Calculated properties

At the MACE-MPA-0 (machine-learned potential) level, Sn substituting for Al (site 2 of 2) in Ga4Al3As7 (P1) (1 in 6) shows an energy of substitution of 1.11 eV.
At the PBEsol+D3 level, a (100) film of BeZn2Te3 (about 8 Å thick ({110} on the underlying cubic axes), with S for the outermost Te) shows a calculated Eg (direct) of 1.463 eV.
According to MACE-MPA-0 (machine-learned potential), In substituting for Mg in MgCo2B2 (I4/mmm) (1 in 5) has an energy of substitution of 1.45 eV.
At the HSE06 level, a (010)-oriented surface of AuKSe (Cmcm) (16.3 Å thick layer) shows an avg. NN distance rNN of 2.730 Å, a geometric slab thickness excluding atomic radii of 15.70 Å and a shortest interatomic contact of 2.421 Å.
According to r2SCAN, ordered Na₀.₂₅Li₀.₇₅H₃Si₂O₆ (P1) has a Γ-point frequency of the computational cell's topmost phonon branch of 3642 cm-1 and a mixing energy relative to NaH₃Si₂O₆ and LiH₃Si₂O₆ in the Fdd2 structure of 0.482 meV atom⁻¹.
According to r2SCAN, a (100)-oriented surface of Ag₂Zr (I4/mmm) (8.8 Å thick layer) has a specific surface energy of 1.68 J/m².
According to Hartree-Fock, substitutional phosphorus on the sulfur site (PS) (site 2 of 6) in ordered Cd₀.₃₇₅Zn₀.₆₂₅S₀.₇₅Te₀.₂₅ (P3m1) (1 out of 18) (remark: doubtful: the run may have ended in a false, metastable or unconverged electronic or spin state) has a net spin magnetic moment per cell of 0.000 μ_B and a max. atomic spin moment ms of 0.252 μ_B.
At the rev-vdW-DF2 level, a neutral zinc vacancy defect (VZn) (next to 4 Au, 4 Ca and 3 Zn) in Zn₇Au₄Ca₃ (P1̄) (pure-element reservoirs, 28-atom supercell) (remark: doubtful: it includes the strain energy of another functional's geometry) shows a formation energy E_f of 0.70 eV.